Computed values

Crystal, Symmetry, Case, Functional, AMSET hole drift mobility at T = 600 K [cm2/V·s], "μh (AMSET, 600 K, second-best axis) [cm2/V·s]", Fraction of hole scattering due to polar phonons in the pure crystal at 600 K [%], "1/τ_POP (holes, pure crystal, 600 K) [per ps]", Hole mobility at p = 10¹⁹ cm⁻³ and 600 K (AMSET) [cm2/V·s], AMSET-predicted p-type electrical conductivity at a carrier density of 10¹⁹ cm⁻³ and T = 600 K [S/cm]
NiGeS, No. 198, "temperature: 600, bands: hse06, carriers: holes, doping: 19", "AMSET without the carriers' screening of phonons (r2SCAN's bands fitted to HSE06's, with spin-orbit coupling)", 190, 190, 83, 19.6, 175, 777
ThSnNSeI, Pmmn, "temperature: 600, bands: hse06, carriers: holes, doping: 19", "AMSET without the carriers' screening of phonons (r2SCAN's bands fitted to HSE06's, with spin-orbit coupling)", 43, 59, 97, 224.9, 41, 66